Within ωB97M-V/SMD//B3LYP-D4 with 12 explicit outer waters plus a DLPNO-CCSD(T) correction found without them, the aqueous equilibrium [MoO4]²⁻ + C6H6O2 ⇌ [MoO3(C6H4O2)]²⁻ + H2O (ligand, in any protonation state: catecholate) (remark: not checked against measurements, and ωB97M-V/SMD's mean absolute error on binding constants is 1.8 log units) is found to have a log10 equilibrium constant (25 °C) of 2.4.

Within LC-ωPBE-D3(BJ)/SMD//B3LYP-D4 with no outer waters, the aqueous complexation of [Zr(OH)2(H2O)6]²⁺ by C2H8O7P2 yielding [Zr(C2H6O7P2)(H2O)6]²⁺ + 2 H2O (ligand, in any protonation state: 1-hydroxyethane-1,1-diphosphonate) (remark: not checked against measurements, and ωB97M-V/SMD's mean absolute error on binding constants is 8.1 log units) is found to have a log10 equilibrium constant (25 °C) of 18.5.

the aqueous equilibrium [WO2F(OH)2(H2O)]⁻ + HF ⇌ [WO2F2(OH)(H2O)]⁻ + H2O was studied in ωB97M-V/SMD//B3LYP-D4 with 12 explicit outer waters (remark: not checked against measurements, and ωB97M-V/SMD's mean absolute error on binding constants is 1.8 log units), where its log10 equilibrium constant (25 °C) equals 3.8 and its standard Gibbs free energy of reaction at 25 °C equals -21.8 kJ mol⁻¹.

the aqueous equilibrium [TeO(OH)5]⁻ + H2O2 ⇌ [TeO(HO2)(OH)4]⁻ + H2O (ligand, in any protonation state: peroxide) was studied in LC-ωPBE-D3(BJ)/SMD//B3LYP-D4 with no outer waters (remark: not checked against measurements, and ωB97M-V/SMD's mean absolute error on binding constants is 8.1 log units), where its log10 equilibrium constant (25 °C) equals -1.0.

Within LC-ωPBE-D3(BJ)/SMD//B3LYP-D4 with no outer waters, the formation of [NbOF3(OH)(H2O)]⁻ and H2O from [NbOF2(OH)2(H2O)]⁻ and HF in aqueous media (remark: not checked against measurements, and ωB97M-V/SMD's mean absolute error on binding constants is 8.1 log units) is found to have a log10 equilibrium constant (25 °C) of 10.9.

Within ωB97M-V/SMD//B3LYP-D4 with no outer waters, the reaction [MoO2(C2O4)(H2O)2] + C2H2O4 ⇌ [MoO2(C2HO4)2(H2O)2] in aqueous solution (ligand, in any protonation state: oxalate) (remark: not checked against measurements, and ωB97M-V/SMD's mean absolute error on binding constants is 8.1 log units) is found to have a log10 equilibrium constant (25 °C) of -4.3 and a standard Gibbs free energy of reaction at 25 °C of 24.5 kJ mol⁻¹.

[Zr(OH)4(H2O)2](aq) + C5H8O2 ⇌ [Zr(C5H7O2)(OH)3(H2O)](aq) + 2 H2O (ligand, in any protonation state: acetylacetonate) was studied in PBE0-D3(BJ)/SMD//B3LYP-D4 with no outer waters (remark: not checked against measurements, and ωB97M-V/SMD's mean absolute error on binding constants is 8.1 log units), where its log10 equilibrium constant (25 °C) equals 9.7.

the complexation reaction [Ta(O2)(OH)3(H2O)2] + H2O2 ⇌ [Ta(O2)2(OH)(H2O)3] + H2O in aqueous medium (ligand, in any protonation state: peroxide) was studied in r2SCAN-D4/SMD//B3LYP-D4 with 12 explicit outer waters (remark: not checked against measurements, and ωB97M-V/SMD's mean absolute error on binding constants is 1.8 log units), where its log10 equilibrium constant (25 °C) equals 6.2.

[Ti(OH)4(H2O)2](aq) + C7H5NO4 ⇌ [TiO(C7H3NO4)(H2O)3](aq) + 2 H2O (ligand, in any protonation state: dipicolinate) was studied in LC-ωPBE-D3(BJ)/SMD//B3LYP-D4 with no outer waters (remark: not checked against measurements, and ωB97M-V/SMD's mean absolute error on binding constants is 8.1 log units), where its log10 equilibrium constant (25 °C) equals 17.5.

Within ωB97M-V/C-PCM//B3LYP-D4 with no outer waters, the aqueous equilibrium [VO2(OH)2]⁻ + H4SiO4 ⇌ [VO2(H3SiO4)(OH)]⁻ + H2O (ligand, in any protonation state: silicate) (remark: not checked against measurements, and ωB97M-V/SMD's mean absolute error on binding constants is 8.1 log units) is found to have a log10 equilibrium constant (25 °C) of 2.8.

the formation of [BF2(OH)2]⁻ and H2O from [BF(OH)3]⁻ and HF in aqueous media was studied in PBE0-D3(BJ)/SMD//B3LYP-D4 with no outer waters (remark: not checked against measurements, and ωB97M-V/SMD's mean absolute error on binding constants is 8.1 log units), where its log10 equilibrium constant (25 °C) equals 9.0.

Within LC-ωPBE-D3(BJ)/SMD//B3LYP-D4 with no outer waters, the aqueous equilibrium [MoO(OH)4]⁻ + HF ⇌ [MoOF(OH)3]⁻ + H2O (remark: not checked against measurements, and ωB97M-V/SMD's mean absolute error on binding constants is 8.1 log units) is found to have a log10 equilibrium constant (25 °C) of 8.8.

Within ωB97M-V/SMD//B3LYP-D4 with 12 explicit outer waters plus a DLPNO-CCSD(T) correction found without them, the formation of [Ge(C4H4O6)(OH)3(H2O)]⁻ and H2O from [Ge(OH)5]⁻ and C4H6O6 in aqueous media (ligand, in any protonation state: L-tartrate) (remark: not checked against measurements, and ωB97M-V/SMD's mean absolute error on binding constants is 1.8 log units) is found to have a log10 equilibrium constant (25 °C) of 10.7.

Within r2SCAN-D4/SMD//B3LYP-D4 with no outer waters, the aqueous equilibrium [Sn(HO2)(OH)3(H2O)2] + H2O2 ⇌ [Sn(HO2)2(OH)2(H2O)2] + H2O (ligand, in any protonation state: peroxide) (remark: not checked against measurements, and ωB97M-V/SMD's mean absolute error on binding constants is 8.1 log units) is found to have a log10 equilibrium constant (25 °C) of -1.0.

the reaction of [VOF2(H2O)3]⁺ with HF in water to give [VOF2(HF)(H2O)2]⁺ and H2O was studied in ωB97M-V/C-PCM//B3LYP-D4 with no outer waters (remark: not checked against measurements, and ωB97M-V/SMD's mean absolute error on binding constants is 8.1 log units), where its log10 equilibrium constant (25 °C) equals -4.4.

the aqueous equilibrium [Ge(OH)6]²⁻ + C2H5NO2 ⇌ [Ge(C2H4NO2)(OH)5]²⁻ + H2O (ligand, in any protonation state: glycinate) was studied in r2SCAN-D4/SMD//B3LYP-D4 with 12 explicit outer waters (remark: not checked against measurements, and ωB97M-V/SMD's mean absolute error on binding constants is 1.8 log units), where its log10 equilibrium constant (25 °C) equals -0.3.